When the Ti_{Hf}–Al_{Zr} complex in ordered Hf0.5Zr0.5O2 in Pc, #7 (polar orthorhombic phase, Hf and Zr in alternate (001) planes, charge -1, atom: O with 1 Ti at 1.89 Å, 1 Zr at 2.06 Å and 1 Hf at 2.17 Å, 1.9 Å from the defect) is calculated with PBEsol ΔSCF on r²SCAN geometries (remark: such values missed their lab check), the O 1s BE shift referenced to the same crystallographic site in the pristine host is -0.70 eV and the O 1s XPS chemical shift vs. the mean of all oxygen sites in the defect-free crystal is -0.48 eV.